Crystal, Space group, Case, Method, Remark, Net spin on all the Ga atoms [electrons], Net spin on all the In atoms [electrons], Net spin on all the O atoms [electrons], Net spin on all the Si atoms [electrons], Net spin on all the Zn atoms [electrons]
ZnGaInO₄, #10, "vacancy–Si defect pair (VZn–SiGa), Ga and Zn ordered in rows, charge 0, spin 1/2, about C1 symmetry", DD-PBE0 on HSE06 geometries, this charge is never the stable one, -0.01, 0.00, 1.01, 0.00, 0.01